Calculated properties

MgCuAl2 (space group Cmcm, No. 63) was studied in r²SCAN, where its net spin moment equals 0.00 Bohr magnetons per atom.